Task: estimate the r²SCAN on HSE06 geometries result for substitutional manganese in diamond cubic Si (charge 0, spin 3/2, about C3v symmetry, nucleus: Si with 4 Si at 2.34 to 2.36 Å, 5.92 Å from the atom with the most spin, mean of 3 alike) (remark: may be spin-contaminated).
Answer: integrated spin magnetization in the atom's Voronoi volume 0.010 electrons